crystal & space group & case & method & remark & N↑ − N↓ summed over all Ni atoms [electrons] & N↑ − N↓ summed over all O atoms [electrons] & N↑ − N↓ summed over all Sr atoms [electrons] & N↑ − N↓ summed over all Ti atoms [electrons] \\
\hline
tetragonal SrTiO3 & I4/mcm, #140 & Ni dopant on a Ti site (Ni(Ti)), charge -2, spin 1, about C4h symmetry & PBEsol on HSE06 geometries & some of the distortion may be the host's own & 1.55 & 0.41 & -0.01 & 0.05 \\